{"formula": "TiAl₂Ba₃O₈", "sg": "#8", "xc": "DFT-PBEsol", "remark": "doubtful", "m_h* (harmonic average over directions) [m₀]": 2.983}
{"formula": "Co₂NI", "sg": "#115", "xc": "DFT-PBE", "DOS near E_F (about ±0.2 eV) [states/eV per atom]": 1.273, "mean magnitude of the group velocity on the Fermi surface [10⁵ m/s]": 1.548, "elastic tensor component C11 [GPa]": 139.2, "elastic tensor component C12 [GPa]": 78.65, "elastic tensor component C13 [GPa]": 56.94, "elastic tensor component C33 [GPa]": 119.3}